r2SCAN, for its lowest face predicts that Ac2GaAlO6 (space group Fm-3m, #225) has a surface energy γ of 1.45 J m-2 and a surface IP of 5.26 eV.